formula	space group	case	method	mean isomer shift against Ir metal [mm/s]
CeIr3Si2	Imma	193Ir Mössbauer spectrum	DFT (r2SCAN)	-0.24
hexagonal Ir6 Mg1 Si4	#187	193Ir Mössbauer spectrum	DFT (r2SCAN)	-0.51